Calculated properties

* Al1 Ga2 P3 (No. 119): PBEsol (remark: doubtful) CBM effective mass 0.36 m_e
* ZrN (P63/mmc), -1.5% biaxial strain in the (0001) plane, other dimensions held: r²SCAN (remark: doubtful) mean Fermi velocity ⟨v_F⟩ 4.771 10⁵ m/s
* fcc silver: r²SCAN bulk modulus B_0 104 GPa [experiment: bulk modulus 100.7 GPa (fcc)]
* Al7 In1 N8 (No. 156), on the lattice of GaAl7N8: MS2 CBM effective mass 0.54 m_e
* monoclinic iron(III) niobate (No. 13): HSE06 (remark: not the ground state) largest local magnetic moment (spin contribution) 4.023 μ_B
* Al2 As1 P1 (No. 8), +0.5% uniaxial strain along [100]: PBEsol cell length a 13.13 Å, lattice constant b 3.940 Å, cell parameter along the c axis 6.813 Å, D_calc 3.061 g cm⁻³, average nearest-neighbor distance 2.393 Å, min. Al–1NN distance 2.370 Å
* Mo1 Ta1 W2 (No. 10): PBE cell volume per atom 16.4 A^3/atom
* Co1 Cu1 Ni1 (No. 42): optB88-vdW density of states N(E) averaged over approximately E_F ± 0.2 eV 1.287 states/eV per atom, mean Fermi velocity ⟨v_F⟩ 2.514 10⁵ m/s, spin polarization P close to the Fermi level -72.51 %, largest local magnetic moment (spin contribution) 1.666 μ_B